Ag3Cu7(110) surface in P4mm, No. 99, 7.7 Å thin film by MACE-MPA-0 (machine-learned potential) -> surface formation energy 1.07 J m-2
AlB2-type HfB2, point defect B_i⁰, 24-atom supercell, Hf-rich conditions by r²SCAN -> defect formation enthalpy ΔH_f 8.67 eV